DFT results

At the BLYP level, Ba2GdNbO6 double perovskite (space group I4/m, #87) shows an electronic part of the relative permittivity (ε_el) of 4.83.
At the HSE06 level, eulytine (Bi4Si3O12) shows an electronic part of the relative permittivity (ε_el) of 3.68.
At the HSEsol level, zincospiroffite (Zn2Te3O8) shows an electronic part of the relative permittivity (ε_el) of 3.86.
According to PBEsol, hexagonal perovskite Ba3MgSb2O9 has an electronic part of the relative permittivity (ε_el) of 4.06.
At the r2SCAN+rVV10 with independent particles and r2SCAN+rVV10's gap level, zinc-blende CdTe (space group F-43m) (on the r2SCAN+rVV10 structure) shows an electronic part of the relative permittivity (ε_el) of 7.76. Measurements on it find an electronic permittivity of 7.2 (zincblende, 300 K).
At the HSE06 level, cubic In2O3 shows an electronic part of the relative permittivity (ε_el) of 4.02. In the lab, In2O3 (Ia-3) shows an electronic permittivity of 4.5.
At the B3LYP level, Ca4GdO(BO3)3 (space group Cm, #8) shows an electronic part of the relative permittivity (ε_el) of 2.89.
According to PBE0, euclase (BeAlSiO4(OH)) has an electronic part of the relative permittivity (ε_el) of 2.69.
At the r²SCAN level, orthorhombic LaGaO3 (space group Pnma, #62) (structure from r2SCAN with the rVV10 vdW correction) shows an electronic part of the relative permittivity (ε_el) of 4.63.
According to HSE06+D3, zinc blende GaP has an electronic part of the relative permittivity (ε_el) of 8.79. In the lab, GaP (F-43m) shows an electronic permittivity of 9.11 (zincblende, 300 K, derived from refractive index data).
At the r²SCAN level, dolomite CaMg(CO3)2 (space group R-3, #148) (structure from r2SCAN with the rVV10 vdW correction) shows an electronic part of the relative permittivity (ε_el) of 2.67.
At the B3LYP level, perovskite BaZrS3 (space group Pnma) shows an electronic part of the relative permittivity (ε_el) of 7.35.
According to PBE0, anglesite (PbSO4) has an electronic part of the relative permittivity (ε_el) of 3.27.
According to LDA, scheelite-type KIO4 has an electronic part of the relative permittivity (ε_el) of 3.10.
According to HSE06, BaNiF4 (space group Cmc21) (on the r2SCAN+D4 structure) (remark: on the structure from r²SCAN+D4) has an electronic part of the relative permittivity (ε_el) of 2.40.
At the r²SCAN level, Sr(NO3)2 (space group Pa-3, #205) shows an electronic part of the relative permittivity (ε_el) of 2.47. Measurements on it find an electronic permittivity of 2.46.